Computed values

Si3H8* → SiH3SiH2SiH2* + H* on Ni/Si-terminated NiSi(111) with 1.3 iPr-amd per nm², 1.54 nm² cell, iPr-amd: N,N'-diisopropylacetamidinate
functional: RPBE//rev-vdW-DF2
remark: an adsorbed state may be short-lived; only a state on top of the layer, and a chemisorbed one may have been missed; it may split as it lands; getting through the layer probably has a higher barrier; the reactant is unbound in this method, so this means little
transition-state energy relative to the adsorbed reactant: 0.70 eV

the reaction SiH3CH3* → SiH2CH3* + H* on Si-terminated CoSi2(111) precovered with 3.4 (EtCp) per nm², 1.49 nm² cell
functional: rev-vdW-DF2
remark: this method missed its lab check on clean surfaces' barriers; the layer has a lower arrangement that the search missed; the barrier may be too high, as the path starts above the reactants' lowest state
transition-state energy relative to the adsorbed reactant: 1.44 eV
apparent activation energy relative to the gas-phase reactant: 1.13 eV

the reaction (CH3)3CNH2* → CH3C(CH2)(CH3)NH2* + H* on Ru(0001) precovered with 4.9 C2H5 per nm², 1.02 nm² cell
functional: r2SCAN+rVV10//rev-vdW-DF2
remark: the same calculation in rev-vdW-DF2 missed its lab check on clean surfaces' barriers; the layer rearranges into a higher form than its reference, and a lower one may exist; the layer has a lower arrangement that the search missed; the search may have missed a lower arrangement of the layer
transition-state energy relative to the adsorbed reactant: 0.75 eV

cleavage of CH2NCH* into CH2NC* and H* on Al/Cu-terminated η2-CuAl(001) (setting with b shortest and a longest)
functional: optB88-vdW//rev-vdW-DF2
remark: the same calculation in rev-vdW-DF2 missed its lab check
transition-state energy relative to the adsorbed reactant: 1.51 eV

MoOF4(ads) → MoF4(ads) + O(ads) on Mo(110) at a Zn precoverage of 14.3 nm⁻², simulation cell of 1.12 nm² in the surface plane
functional: r2SCAN+rVV10//rev-vdW-DF2
remark: the same calculation in rev-vdW-DF2 missed its lab check on clean surfaces' barriers; DFT didn't follow the whole path
transition-state energy relative to the adsorbed reactant: 1.74 eV
apparent activation energy relative to the gas-phase reactant: -0.21 eV

surface reaction HCHO(ads) → HCO(ads) + H(ads) on Cp-covered Ir(111) (1.9 Cp nm⁻²), simulation cell of 1.61 nm² in the surface plane
functional: r2SCAN+rVV10//rev-vdW-DF2
remark: the same calculation in rev-vdW-DF2 missed its lab check on clean surfaces' barriers; the layer has a lower arrangement that the search missed; the saddle is mainly another motion than the bond's breaking
transition-state energy relative to the adsorbed reactant: 0.16 eV
reverse barrier height, E_b,rev, from products at infinite separation on the surface: 0.83 eV

loss of one Cl from adsorbed SiCl2OC(CH3)(CHC(CH3)(O)) to adsorbed SiClOC(CH3)(CHC(CH3)(O)) plus adsorbed Cl on Sc/Si-terminated ScSi(010) in the c < a < b setting
functional: rev-vdW-DF2
remark: this method missed its lab check
transition-state energy relative to the adsorbed reactant: 0.10 eV

elementary step Si3H8* → SiH3SiHSiH3* + H* on the Si-precovered (15.8 per nm²) Si-terminated PtSi(011) surface, axes b < a < c, simulation cell of 1.58 nm² in the surface plane
functional: RPBE//rev-vdW-DF2
remark: the surface itself rearranges; the search may have missed a lower arrangement of the layer; the reactant is unbound in this method, so this means little
transition-state energy relative to the adsorbed reactant: 0.69 eV

step Al(CH3CH(CH2)CH3)3* ⟶ Al(CH3CH(CH2)CH3)2* + CH3CH(CH2)CH3* over Al/Ni-terminated NiAl(110) bearing 6.1 × 10¹⁴ Cl atoms cm⁻², simulation cell of 1.64 nm² in the surface plane
functional: optB88-vdW//rev-vdW-DF2
remark: the same calculation in rev-vdW-DF2 missed its lab check on clean surfaces' barriers; the layer rearranges into a higher form than its reference, and a lower one may exist; an adsorbed state may be short-lived; it may split as it lands; the saddle has no imaginary mode on a rigid slab; the search may have missed a lower arrangement of the layer; the saddle is mainly another motion than the bond's breaking
transition-state energy relative to the adsorbed reactant: 0.37 eV

the reaction CH3CCHCCH3* → CH3CCHCCH2* + H* on Al/Cu-terminated θ-CuAl2(101)
functional: RPBE//rev-vdW-DF2
remark: the surface itself rearranges
transition-state energy relative to the adsorbed reactant: 1.09 eV

reaction Hf(N(CH3)2)2(Cp)* → Hf(N(CH3)2)2* + (Cp)* on Si-terminated HfSi(210) (axes b < c < a)
functional: rev-vdW-DF2
remark: this method missed its lab check; DFT didn't follow the whole path
transition-state energy relative to the adsorbed reactant: 1.43 eV

MoF6* → MoF5* + F* step on Si-terminated Mo3Si(110) at a N(CH3)2 precoverage of 3.0 nm⁻², simulation cell of 1.35 nm² in the surface plane
functional: rev-vdW-DF2
remark: this method missed its lab check on clean surfaces' barriers; the layer rearranges into a higher form than its reference, and a lower one may exist
transition-state energy relative to the adsorbed reactant: 0.54 eV
transition-state energy relative to that on the clean surface, both referenced to the gas phase: 0.09 eV

Si2H6* → SiH3SiH2* + H* step on Si-terminated NbSi2(10-12) at a CH3 precoverage of 7.8 nm⁻², simulation cell of 1.53 nm² in the surface plane
functional: RPBE//rev-vdW-DF2
remark: the surface itself rearranges; an adsorbed state may be short-lived; it may split as it lands; the layer rearranges into a higher form than its reference, and a lower one may exist; may include a further rebuilding of the surface; only an estimate, as no saddle converged; the reactant is unbound in this method, so this means little
transition-state energy relative to the adsorbed reactant: 0.93 eV

reaction Rh(EtCp)(chd)* → Rh(chd)* + (EtCp)* on Rh(211), chd: 1,3-cyclohexadiene
functional: RPBE//rev-vdW-DF2
remark: an adsorbate's ring lies on the surface, and has nearly left its metal; DFT didn't follow the whole path; the saddle is mainly another motion than the bond's breaking
transition-state energy relative to the adsorbed reactant: 0.08 eV

surface reaction SiBrCH3* → CH3* + SiBr* on C54 TiSi2(131) (Si/Ti termination, a < b < c setting)
functional: rev-vdW-DF2
remark: this method missed its lab check; the saddle has no imaginary mode on a rigid slab; the barrier may be too low, as DFT didn't follow the whole path
transition-state energy relative to the adsorbed reactant: 1.28 eV

reaction MoH2Cp2* → MoH2(Cp)* + (Cp)* on Si-terminated tetragonal MoSi2(112) precovered with 6.1 Cl per nm², simulation cell of 1.65 nm² in the surface plane
functional: optB88-vdW//rev-vdW-DF2
remark: the same calculation in rev-vdW-DF2 missed its lab check on clean surfaces' barriers; the surface itself rearranges; includes a transfer of charge that depends on the cell, and is probably overstated; the layer rearranges into a higher form than its reference, and a lower one may exist; the search may have missed a lower arrangement of the layer; may include a further rebuilding of the surface; DFT didn't follow the whole path
transition-state energy relative to the adsorbed reactant: 2.65 eV

SiH2Cl2* → SiH2Cl* + Cl* step on Si-terminated t-WSi2(112) at a CH3 precoverage of 4.8 nm⁻², simulation cell of 1.24 nm² in the surface plane
functional: r2SCAN+rVV10//rev-vdW-DF2
remark: the same calculation in rev-vdW-DF2 missed its lab check on clean surfaces' barriers; the barrier may be too high, as the path starts above the reactants' lowest state; the layer rearranges into a higher form than its reference, and a lower one may exist
transition-state energy relative to the adsorbed reactant: 1.81 eV
apparent activation energy relative to the gas-phase reactant: 1.52 eV
transition-state energy relative to that on the clean surface, both referenced to the gas phase: 1.33 eV

AlFI3(ads) → AlFI2(ads) + I(ads) on Al-terminated D023-ZrAl3(110)
functional: RPBE//rev-vdW-DF2
transition-state energy relative to the adsorbed reactant: 0.51 eV

the reaction SiH2Cl2* → SiHCl2* + H* on Co/Si-terminated CoSi(100) precovered with 3.4 CO per nm², 1.17 nm² cell
functional: optB88-vdW//rev-vdW-DF2
remark: the same calculation in rev-vdW-DF2 missed its lab check on clean surfaces' barriers
transition-state energy relative to the adsorbed reactant: 0.34 eV
reverse barrier height, E_b,rev, from products at infinite separation on the surface: 0.12 eV
apparent activation energy relative to the gas-phase reactant: -1.39 eV

the reaction AlH(CH3)2* → Al(CH3)2* + H* on Al/Sc-terminated Al3Sc(111) precovered with 8.6 Br per nm², 1.16 nm² cell
functional: r2SCAN+rVV10//rev-vdW-DF2
remark: the same calculation in rev-vdW-DF2 missed its lab check on clean surfaces' barriers; the saddle has no imaginary mode on a rigid slab
transition-state energy relative to the adsorbed reactant: 0.00 eV

reaction SiF4* → SiF3* + F* on Ru/Si-terminated CsCl-type RuSi(110) precovered with 14.4 Si per nm², simulation cell of 0.97 nm² in the surface plane
functional: RPBE//rev-vdW-DF2
transition-state energy relative to the adsorbed reactant: 1.38 eV
apparent activation energy relative to the gas-phase reactant: 1.46 eV
transition-state energy relative to that on the clean surface, both referenced to the gas phase: 0.06 eV

the reaction AlCl3* → AlCl2* + Cl* on Al-terminated RuAl(100) precovered with 1.9 PF3 per nm², 1.07 nm² cell
functional: r2SCAN+rVV10//rev-vdW-DF2
remark: the same calculation in rev-vdW-DF2 missed its lab check on clean surfaces' barriers
transition-state energy relative to the adsorbed reactant: 0.60 eV
apparent activation energy relative to the gas-phase reactant: -2.05 eV

reaction SiH3N(CH3)2* → N(CH3)2* + SiH3* on Ni-terminated δ-Ni2Si(100) (axes b < a < c) precovered with 5.7 Cl per nm², simulation cell of 1.05 nm² in the surface plane
functional: optB88-vdW//rev-vdW-DF2
remark: the same calculation in rev-vdW-DF2 missed its lab check on clean surfaces' barriers; the layer rearranges into a higher form than its reference, and a lower one may exist; it may split as it lands
transition-state energy relative to the adsorbed reactant: 0.73 eV

dissociation of adsorbed SiCH3 into adsorbed CH3 and Si on Pt(111)
functional: rev-vdW-DF2
remark: this method missed its lab check
transition-state energy relative to the adsorbed reactant: 1.57 eV